First-principles data

Mn$_6$O$_7$F$_5$ (P1, #1) / r2SCAN+U / magnetization M 1.28 μB/atom
CaCu$_3$Ga$_2$Nb$_2$O$_{12}$ (Pn-3, #201) / DFT (r2SCAN) / pressure derivative of the band gap 1.7 meV/GPa / calculated slope of E$_g$ versus the natural logarithm of volume -0.36 eV / calculated slope of the minimum direct gap vs. ln(V/V$_0$) -0.36 eV / d(log moment)/d(log volume) 0.14 / bulk modulus 217 GPa
K$_2$MnNp$_2$Se$_6$ (C2/m, #12) / r2SCAN+rVV10 / ⟨V$_{Bader}$⟩(K) 22.2 Å³ / ⟨V$_{Bader}$⟩(Mn) 13.3 Å³ / ⟨V$_{Bader}$⟩(Np) 20.2 Å³ / ⟨V$_{Bader}$⟩(Se) 37.5 Å³
CaAl$_2$B$_{28}$ (P1, #1) / DFT (r2SCAN) / G 198 GPa / modulus of elasticity 442 GPa / transverse contraction ratio 0.12 / calculated density 2.67 g/cc / bulk modulus 192 GPa / universal anisotropy 0.14
SrIr2CuGa4 (R-3m) / DFT (r2SCAN) / plasma energy ħω_p 4.89 eV / RMS Fermi velocity 5.41 ×10⁵ m/s / product of resistivity and mean free path 14.4 ×10⁻¹⁶ Ω m² / minimum unscreened plasma frequency 2.26 eV / ω$_p$,max 5.77 eV / ρλ along the most favorable axis 10.9 ×10⁻¹⁶ Ω m²
C$_{30}$H$_{22}$Br$_8$Cd$_2$N$_4$O$_{12}$ (P-1, #2) / r2SCAN+rVV10 / ⟨V$_{Bader}$⟩(N) 12.5 Å³ / ⟨V$_{Bader}$⟩(H) 4.6 Å³ / ⟨V$_{Bader}$⟩(Cd) 15.2 Å³ / ⟨V$_{Bader}$⟩(C) 9.1 Å³ / ⟨V$_{Bader}$⟩(O) 16.8 Å³ / ⟨V$_{Bader}$⟩(Br) 33.8 Å³
Sc$_5$TiIn$_6$ (Immm, #71) / DFT (r2SCAN) / minimum Sc–In interatomic distance 3.07 angstrom / minimum Sc–Ti interatomic distance 3.09 angstrom / minimum Ti–In interatomic distance 3.11 angstrom
Mg$_3$Pd$_3$Ga (R-3m, #166) / DFT (r2SCAN) / imaginary part of the dielectric constant due to interband transitions at 0.5 eV 64 / imaginary part of the dielectric constant due to interband transitions at 0.75 eV 57 / imaginary part of the dielectric constant due to interband transitions at 1 eV 46 / imaginary part of the dielectric constant due to interband transitions at 1.25 eV 25 / imaginary part of the dielectric constant due to interband transitions at 1.5 eV 15 / imaginary part of the dielectric constant due to interband transitions at 2 eV 6.6